First-principles data

tetragonal ZnGe₃Si₄As₂ in I4̄m2, No. 119 by hybrid DFT (HSE06) -> calculated smallest direct gap 0.70 eV
triclinic Re₈Hf₃Pt₃Se₁₂S₁₆ in P1̄, No. 2 by hybrid DFT (HSE06) -> calculated energy gap 0.95 eV
KAgZn2As2Se6 in I222 by DFT (r2SCAN) -> E_f -0.56 eV per atom
BaSr3Sc2Ga2O10 in P-62c by DD-RSH-CAM with spin-orbit coupling -> calculated energy gap 5.65 eV